Computed values

Crystal & Case & Method & N↑ − N↓ summed over all C atoms [electrons] & N↑ − N↓ summed over all N atoms [electrons] & N↑ − N↓ summed over all Si atoms [electrons] \\
\hline
3C-silicon carbide & N in an interstitial position, 3C, q = 0, S = 1/2, approx. C2v & r2SCAN on HSE06 geometries & 0.83 & 0.07 & 0.10 \\